DFT results

(2×2)-O_hcp/Ru(0001) at θ_O = 0.25, surface Ru atom (bonded to 2 H and 9 Ru; 1.2 Å below the adsorbate-free surface's top heavy atom) beside intact adsorbed H2, areal coverage of 0.99 per square nanometer by r2SCAN ΔSCF on r2SCAN+rVV10 geometries (remark: partly dissociated, with a bond stretched by over 18%) -> binding energy Eb of the ruthenium 3d5/2 level with respect to the Fermi energy after calibration to one experimental line 279.67 eV, binding energy offset of the ruthenium 3d5/2 photoemission peak from the substrate's own peak -0.33 eV, ΔBE_initial(Ru 3d5/2) vs. substrate peak -0.40 eV, final-state term of ΔEB(Ru 3d5/2) relative to the substrate peak 0.07 eV